## HoTa3O6 (P6322, No. 182)
r2SCAN results
formation energy: -2.98 eV/atom

## CuBO3 (Pnma, No. 62)
r2SCAN+U results
formation energy: -1.49 eV/atom

## TbCoGeH2 (P63/mmc, No. 194)
PBEsol results
formation energy: -0.66 eV/atom

## Ti5B12O26 (C2)
r2SCAN+U results
formation energy: -2.77 eV/atom

## SeS (P3221)
r2SCAN+D4 results
formation energy: 0.05 eV/atom

## MgPtO3 (R-3, No. 148)
r2SCAN results
formation energy: -1.58 eV/atom

## Na2ScIn3Te6 (R-3m, No. 166)
r2SCAN+rVV10 results
formation energy: -0.84 eV/atom

## Mg3Ga3N5 (P21/c, No. 14)
HSE06 results
formation energy: -0.63 eV/atom

## GeSiB6 (Imma, No. 74)
HSE06 results
formation energy: -0.02 eV/atom

## 2H-aluminum phosphide
HSE06 results
formation energy: -0.73 eV/atom
lab value: AlP (zinc blende, F-43m): formation enthalpy -167 kJ/mol (298 K)

## CsLaTe2 (R-3m)
r2SCAN+rVV10 results
formation energy: -1.76 eV/atom

## baddeleyite-type NbON (P21/c)
r2SCAN+rVV10 results
formation energy: -2.05 eV/atom

## CaBiF6 (R-3)
r2SCAN results
formation energy: -2.91 eV/atom

## Li2BaGeTe4 (I-42m, No. 121)
r2SCAN+rVV10 results
formation energy: -1.02 eV/atom

## chromium niobate (P2/c, No. 13)
r2SCAN results
formation energy: -2.67 eV/atom

## Pb2SnGeS4 (R3m, No. 160)
r2SCAN results
formation energy: -0.44 eV/atom

## LiCuO2 (Pmmm, No. 47)
r2SCAN+U results
formation energy: -1.19 eV/atom

## YScSiO5 (C2/c, No. 15)
HSE06 results
formation energy: -3.49 eV/atom

## LaLuTe2 (R-3m, No. 166)
r2SCAN+rVV10 results
formation energy: -1.57 eV/atom

## Sc2B3O (R-3m)
r2SCAN results
formation energy: -1.53 eV/atom

## iron tetranitride (P-1, No. 2)
r2SCAN results
formation energy: 0.52 eV/atom

## ilmenite-type CuVO3 (R-3, No. 148)
r2SCAN+U results
formation energy: -1.80 eV/atom

## TiVO3 (Pna21, No. 33)
r2SCAN+U results
formation energy: -2.85 eV/atom

## NaGdTiMoO6 (P21, No. 4)
r2SCAN+U results
formation energy: -2.89 eV/atom

## Pb7Bi4Se13 (C2/m, No. 12)
r2SCAN+rVV10 results
formation energy: -0.57 eV/atom

## La3Cu3Bi4 (I-43d)
HSE06 results
formation energy: -0.83 eV/atom

## Pd2PtAl6 (P4/mmm, No. 123)
r2SCAN results
formation energy: -0.72 eV/atom

## KZr2Ni2Bi3 (P-3m1, No. 164)
r2SCAN results
formation energy: -0.41 eV/atom

## aluminum sulfide (Cmc21, No. 36)
HSE06 results
formation energy: -1.19 eV/atom
lab value: Al2S3 (P61): formation enthalpy -724 kJ/mol (single crystal, 298 K)

## aluminum monosulfide (P2/m, No. 10)
r2SCAN results
formation energy: -0.99 eV/atom

## Tl5IBr8 (I-4, No. 82)
r2SCAN+rVV10 results
formation energy: -0.68 eV/atom

## CuSiPS (P3m1, No. 156)
r2SCAN+rVV10 results
formation energy: -0.41 eV/atom